First-principles data

Calculations on Mg8TaNb3O18 (space group P3) with hybrid DFT (HSE06) yield a computed bandgap energy of 5.45 eV.
With DFT (LDA), we obtain for an As-for-Te substitution (3-fold site) in In2Te3 (diindium tritelluride) (space group Cm) (substituted fraction x = 1/21) (remark: doubtful) a total magnetization of the cell of 0.393 Bohr magnetons and a maximum site-projected spin moment of 0.056 Bohr magnetons.
Calculations on Au4Sn2Bi3 (space group C2/m) with DFT-PBEsol yield a DOS within ~0.2 eV of EF of 0.464 states/eV per atom.
With rev-vdW-DF2, we obtain for a Pb-for-Mo substitution (next to 8 Mo) in W3Mo5 (space group Im-3m) (substituted fraction x = 1/20) a DOS within ~0.4 eV of EF of 0.559 states/eV per atom.
Calculations on a neutral missing Pt atom (next to 3 Al, 5 Cu and 3 Pt) in Pt4Cu3Al3 (space group P1) (calculated in a cell of 30 atoms) with DFT (r2SCAN) yield a mean radial shift ⟨Δr⟩ of the defect's first neighbours (negative if inward) of -0.124 angstrom and a largest displacement of a host atom of 1.743 angstrom.
With hybrid DFT (HSE06), we obtain for a sheet of CoPt3Se8 (space group R-3m) (1 layer) (remark: doubtful: it includes the strain energy of another functional's geometry) a formation energy per atom of -0.40 eV per atom.
Calculations on the (110) Mg4ZnGa surface (space group P4/mmm) (film thickness 4.6 Å) with DFT (r2SCAN) yield a surface formation energy of 0.76 J/m^2.
Calculations on Ge substituting for As (site 1 of 6) in GaAlAs2 (space group P1) (1 in 12) with DFT-PBEsol yield a computed largest gap near EF of 0.603 eV and a computed energy of the lowest unoccupied state relative to the highest occupied state of 0.000 eV.
Calculations on a neutral Ga-on-Ag antisite in SrAg2GaSn (space group I4mm) (25-atom cell, chemical potentials of the pure elements) with BEEF-vdW (remark: doubtful: it includes the strain energy of another functional's geometry) yield a defect formation energy of -0.31 eV.
With DFT-PBEsol, we obtain for an Ir-for-Co substitution (site 2 of 3) in Sr2RuCo3Ge4 (space group C222) (substituted fraction x = 1/9) (remark: doubtful: it relaxed to a cell whose proportions differ from the given one's by over 8%) a DOS within ~0.4 eV of EF of 0.575 states/eV per atom.
Calculations on a Pd-for-Ag substitution in Ti2Ag (space group I4/mmm) (substituted fraction x = 1/9) with DFT (r2SCAN) yield an a-axis lattice constant of 2.941 angstrom, a lattice parameter c of 11.76 angstrom, an average nearest-neighbor distance at the 12-coordinate dopant site of 2.893 angstrom and a relative change in mean atomic volume of -0.744 %.
Calculations on a neutral missing Bi atom (next to 2 Se and 4 Te) in a sheet of Bi4Sb2SeTe8 (calculated in a cell of 30 atoms) with hybrid DFT (HSE06) (remark: doubtful: the cell, or its vacuum, may be too small for this result) yield a computed largest gap near EF of 1.164 eV.
Calculations on neutral interstitial B in RhPd7 (space group Fm-3m) (calculated in a cell of 32 atoms) with MVS yield a DOS within ~0.4 eV of EF of 1.563 states/eV per atom.
Calculations on a neutral Ru-on-Ta antisite (next to 6 Ru and 8 Ta) in Ta2Ru (space group Cmcm) (supercell size: 36 atoms, chemical potential limit: Ru-rich) with hybrid DFT (HSE06) (remark: doubtful: it includes the strain energy of another functional's geometry) yield a defect formation energy of 0.13 eV.
With DFT (r2SCAN), we obtain for the (010) K2PdF3Br surface (space group Amm2) (film thickness 9.9 Å) an E_vac − E_CBM of 3.92 eV.
With DFT (r2SCAN), we obtain for a Co-for-Fe substitution in Fe2O3 (iron(III) oxide) (space group R-3c) (substituted fraction x = 1/16) (remark: doubtful: the cells may be in different spin or electronic states, so their differences needn't come from the stated change) an energy of substitution of -3.47 eV.